Calculated properties

| Compound | Space group | Method | Shear modulus [GPa] | Young's modulus [GPa] | Poisson ratio | Density [g/cm³] | Hydrostatic bulk modulus [GPa] | Universal anisotropy index |
|---|---|---|---|---|---|---|---|---|
| La2MnCuAs2O2 | P-4m2, tetragonal | r2SCAN meta-GGA | 40.8 | 104 | 0.28 | 6.43 | 76.5 | 0.63 |
| SrLaPt2Zn2 | P-3m1, trigonal | r2SCAN meta-GGA | 11.0 | 31.4 | 0.43 | 8.97 | 64.6 | 5.7 |
| Ti6Nb2Al | C2/m, monoclinic | r2SCAN meta-GGA | 35.4 | 97.3 | 0.37 | 5.37 | 127 | 4.0 |
| Y3ScAl4 | P4/mmm, tetragonal | r2SCAN meta-GGA | 41.4 | 104 | 0.25 | 3.90 | 69.1 | 3.3 |
| HfPd5Ag2 | I4/mmm | r2SCAN meta-GGA | 58.2 | 156 | 0.34 | 12.1 | 158 | 0.71 |
| Mn3Al5 | I4/mmm, tetragonal | r2SCAN meta-GGA | 86.1 | 200 | 0.16 | 4.42 | 98.4 | 0.30 |
| Ti5AuIn4 | P4/mmm, tetragonal | r2SCAN meta-GGA | 63.1 | 158 | 0.25 | 7.99 | 106 | 0.35 |
| MgGaAs | C2, monoclinic | r2SCAN meta-GGA | 29.3 | 74.5 | 0.27 | 4.18 | 54.3 | 0.35 |
| MoZn7 | Fm-3m, cubic | r2SCAN meta-GGA | 51.6 | 135 | 0.31 | 8.05 | 118 | 1.2 |
| Ca2Au4Zn3Sn | P-4m2, tetragonal | r2SCAN meta-GGA | 13.1 | 37.2 | 0.42 | 9.39 | 71.7 | 1.0 |
| BaSrZnP2 | Cmc21, orthorhombic | r²SCAN+rVV10 | 28.6 | 71.8 | 0.26 | 4.41 | 47.3 | 0.85 |
| MgIrAuIn | P4mm | r2SCAN meta-GGA | 37.3 | 102 | 0.36 | 12.8 | 123 | 0.90 |